Compound & Space group & Case & Method & Remark & Result \\
\hline
orthorhombic Ba3Sr2Ca & Cmmm & (100) face, slab thickness = 16.6 Å & optB88-vdW & doubtful & density of states within about 0.2 eV of the Fermi level 1.361 states/eV per atom \\
majindeite (Mg2Mo3O8) & - & substitutional Cd on the Mo site, 1 out of 6 & DFT (r2SCAN) & doubtful: this method may have relaxed the cell to another structure than the given one & substitution energy 3.29 eV \\
tetragonal KCaAs & P4/nmm & - & DD-r2SCANH & - & computed widest gap near the Fermi level 2.617 eV; computed gap between filled and empty levels 2.617 eV \\
trigonal NbW3S3Se5 & P3m1 & substitutional N on the S site (site 1 of 3), 1 out of 9 & optB88-vdW & - & density of states within about 0.4 eV of the Fermi level 0.316 states/eV per atom \\